Simulation summary

According to DFT (r2SCAN), Fe2Sc3Ge4 [P-1] has a resistivity times mean free path along worst axis of 44.3 ×10⁻¹⁶ Ω m².

At the DFT (r2SCAN) level, AlAg3 [I4/mmm] shows a resistivity times mean free path along worst axis of 8.78 ×10⁻¹⁶ Ω m².